Fe3Se2S4 [#14], temperature: 600, doping: 21 | a constant relaxation time in r2SCAN with spin-orbit coupling | CRTA Seebeck coefficient α at an n-type doping level of 10²¹ cm⁻³ and 600 K -216 μV K⁻¹ | thermopower at 600 K for hole doping of 10²¹ cm⁻³ within the constant scattering time approximation 181 μV K⁻¹
Li2ZrP2 [#164], temperature: 600, doping: 21 | a constant relaxation time in r2SCAN with spin-orbit coupling | CRTA Seebeck coefficient α at an n-type doping level of 10²¹ cm⁻³ and 600 K -76 μV K⁻¹ | thermopower at 600 K for hole doping of 10²¹ cm⁻³ within the constant scattering time approximation 57 μV K⁻¹
α-PdCl2, temperature: 600, doping: 21 | a constant relaxation time in r2SCAN with spin-orbit coupling | CRTA Seebeck coefficient α at an n-type doping level of 10²¹ cm⁻³ and 600 K -144 μV K⁻¹ | thermopower at 600 K for hole doping of 10²¹ cm⁻³ within the constant scattering time approximation 225 μV K⁻¹
K2CuAs [#63] | a constant relaxation time in r2SCAN with spin-orbit coupling | CRTA Seebeck coefficient α at an n-type doping level of 10²¹ cm⁻³ and 600 K -64 μV K⁻¹ | thermopower at 600 K for hole doping of 10²¹ cm⁻³ within the constant scattering time approximation 175 μV K⁻¹
CsNbN2 [#227], temperature: 600, bands: hse06, doping: 21 | Boltzmann transport at a constant relaxation time (r2SCAN's bands fitted to HSE06's, with spin-orbit coupling) | CRTA Seebeck coefficient α at an n-type doping level of 10²¹ cm⁻³ and 600 K -74 μV K⁻¹ | conductivity effective mass m*c at 600 K for an electron concentration of 10²¹ cm⁻³ 0.78 m₀ | electron complexity factor at 600 K and n = 10²¹ cm⁻³ 2.1 | maximum n-type power factor at 600 K (τ = 10 fs) 15.4 μW/(cm K²) | maximum n-type power factor along the best axis at 600 K (τ = 10 fs) 15.4 μW/(cm K²) | n-type PF_best/PF_worst at 600 K and the optimal doping for the best axis 1.0